Calculated properties

When LiLa intermetallic (space group P4/mmm) is calculated with GGA-PBEsol (remark: doubtful: the cell and its end members may not have kept one structure), the ΔE_mix vs. Fm3̄m La and Fm3̄m Li is 169.8 meV/atom.